formula; symmetry; case; functional; result
Ag2GeSSe2; Cmc21; -; BEEF-vdW; median optical excitation energy 3.163 eV
AlLuN₄O₂Ta₂; Fmm2, orthorhombic; -; DFT-r2SCAN; median optical excitation energy 5.061 eV
cinnabar mercuric telluride; -; -3.6% uniaxial strain along [0001]; WC; median optical excitation energy 2.567 eV
lead zinc tungstate (Pb₂ZnWO₆); I4/m, tetragonal; -; DFT-PBEsol; median optical excitation energy 5.289 eV
AsGa₄PSb₂; Amm2, orthorhombic; at 1.5 GPa; r2SCAN+rVV10; median optical excitation energy 3.855 eV
Ge₂N₄Si; I4̄2d, tetragonal; +1% uniaxial strain along [001]; DFT-PBEsol; "median optical excitation energy 8.417 eV; E(ε) − E(0) 0.593 meV per atom; uniaxial stress (+ tensile, − compressive) 1.845 GPa"
4H-tin(IV) sulfide; -; +1% uniaxial strain along [11-20]; DFT (LDA); median optical excitation energy 5.056 eV
Li₂S₂SiTe₂Zn; C2, monoclinic; -; DFT-r2SCAN; median optical excitation energy 5.765 eV
Bi₄CaO₈Sr; Cm, monoclinic; -; SCAN+rVV10; median optical excitation energy 6.314 eV
YScO3; Pnma; -3% uniaxial strain along [001]; LAK; median optical excitation energy 9.184 eV
CaNaP; F4̄3m, cubic; -; MS2; median optical excitation energy 4.606 eV
O₁₂Tl₆W; R3̄, rhombohedral; -; DFT-PBEsol; median optical excitation energy 3.824 eV